Calculated properties

crystal & symmetry & functional & maximum Stoner product Iχ_0 \\
\hline
tantalum cobalt carbide Ta4CoC2 & No. 63 & linear response in LDA & 0.78 \\